- zircon (ZrSiO4), P substitutional on Si: DFT (r2SCAN) metastable (+/0) defect level above the top of the valence band 5.07 eV, metastable (0/-) defect level above the top of the valence band 4.52 eV
- monoclinic gallia, N substitutional on O adjacent to a Si substitutional on Ga: hybrid DFT (HSE06) (remark: N_O–Si_Ga(+5) is lower with its parts further apart; N_O–Si_Ga(+5) has rearranged away from the named sites; the host may rearrange around N_O–Si_Ga(+5); N_O–Si_Ga(+5) may not be converged) metastable (5+/4+) defect level above the top of the valence band 1.17 eV, metastable (5+/4+) defect level below the bottom of the conduction band 3.02 eV
- β-Si3N4 [P63/m], Hf on Si's site next to P on Si's site: DFT (r2SCAN) (remark: some electrons of Hf_Si–P_Si(-5) may be the host's own; Hf_Si–P_Si(-5) may not be converged) metastable (4-/5-) defect level above the top of the valence band 4.63 eV
- wurtzite GaN [P63mc], Al on Ga's site next to interstitial Ga: DFT (r2SCAN) (remark: the host may rearrange around Al_Ga–Ga_i(+1)) metastable (2+/+) defect level above the top of the valence band 1.49 eV
- cubic indium(III) phosphide [#216], Be substitutional on In adjacent to a C substitutional on P: hybrid DFT (HSE06) metastable (2+/+) defect level above the top of the valence band 0.31 eV, metastable (2+/+) defect level below the bottom of the conduction band 1.04 eV, metastable (+/0) defect level above the top of the valence band 0.35 eV, metastable (+/0) defect level below the bottom of the conduction band 1.00 eV, metastable (0/-) defect level above the top of the valence band 0.03 eV, metastable (0/-) defect level below the bottom of the conduction band 1.32 eV
- monoclinic zirconium oxide [#14], Sr substitutional on Zr: DFT (r2SCAN) metastable (-/2-) defect level above the top of the valence band 0.42 eV
- hafnium zirconate [#7], H at an interstitial site, ordered alloy: DFT (r2SCAN) metastable (+/0) defect level above the top of the valence band 4.40 eV, metastable (0/-) defect level above the top of the valence band 1.99 eV
- baddeleyite-type hafnium dioxide, Sr substitutional on Hf adjacent to an O vacancy: hybrid DFT (HSE06) metastable (+/0) defect level above the top of the valence band 0.47 eV, metastable (+/0) defect level below the bottom of the conduction band 5.22 eV